Calculated properties

* hexagonal MnFe$_{3}$ (space group P$\bar{6}$m2, hexagonal): WC density of states within about 0.2 eV of the Fermi level 1.187 states/eV per atom, mean Fermi velocity 3.222 10⁵ m/s